[DFT-r2SCAN] zincblende indium(III) arsenide [F-43m], F dopant on an As site (F(As)), q = +2, with off-site relaxation of the fluorine atom: length of each of the 2 shortest F–In contacts, counting neighbors of F and of its unrelaxed position = 2.25 angstrom, d(F–In) for the 3rd–4th closest In atoms among the neighbours of F and of its original site = 3.70 angstrom
[DFT-r2SCAN] hexagonal indium(III) nitride, F dopant on a N site (F(N)), in the q = +2 charge state: F-In bond length (3 nearest In atoms) = 2.41 angstrom, F–In bond-stretching stiffness for each of the 3 In atoms closest to F = 0.3 eV/Å², 4th shortest F–In interatomic distance = 2.47 angstrom, bond-stretching force constant k between F and its 4th closest In atom = -0.1 eV/Å²